Computed values

[PBEsol] trigonal Ba3Hf2SnO9 [P-3m1]: elastic constant C33 = 287.8 GPa, elastic constant C44 = 106.5 GPa, Poisson's ratio (Hill average) = 0.246, longitudinal speed of sound in a polycrystal = 6.098 km/s, transverse speed of sound in a polycrystal = 3.541 km/s, elastic Debye temperature = 482.8 K
[PET-OMat-S (machine-learned potential)] trigonal AgCuF6 [P312], +1.2% shear, axes [11-20] and [1-100]: lowest optical phonon at the zone centre (negative if imaginary) = 127.0 cm⁻¹
[LDA+SOC] trigonal LiLaSTe [P3m1]: formation energy = -1.7 eV per atom
[EAM (force field)] Au3Cu [I4/mmm]: lowest optical phonon at the zone centre (negative if imaginary) = 82.83 cm⁻¹
[r2SCAN+D4] tetragonal NaCuC2 [P4/mmm], (110)-plane biaxial strain: -2%: volume = 16 Å³ per atom
[PBEsol] tetragonal In4SnS3 [I4/mmm]: density of states within about 0.2 eV of the Fermi level = 0.257 states/eV per atom, shear modulus (Hill average) = 28.07 GPa, Young's modulus (Hill average) = 73.38 GPa, elastic constant C11 = 113.4 GPa, elastic constant C12 = 35.49 GPa, elastic constant C13 = 34.78 GPa
[PBEsol] Ba2HfTiRh2P4 [C222]: lowest optical phonon at the zone centre (negative if imaginary) = 78.79 cm⁻¹
[r2SCAN] monoclinic CdMg2Zn2S2Te3 [Cm]: static dielectric constant = 9
[PBEsol+SOC] tetragonal Sc2TeSe3 [P-4m2]: density of states within about 0.2 eV of the Fermi level = 0.236 states/eV per atom
[r2SCAN] trigonal Zr2Ru [P-3m1], using the Ta2Ru cell parameters: density of states within about 0.2 eV of the Fermi level = 1.032 states/eV per atom
[PBEsol] hexagonal Nb2AlN [P63/mmc]: elastic constant C33 = 352.9 GPa, elastic constant C44 = 156.5 GPa, Poisson's ratio (Hill average) = 0.259, longitudinal speed of sound in a polycrystal = 7.292 km/s, transverse speed of sound in a polycrystal = 4.158 km/s, elastic Debye temperature = 574.4 K
[HSE06] orthorhombic Zr2TaRh [Cmmm]: density of states within about 0.4 eV of the Fermi level = 0.638 states/eV per atom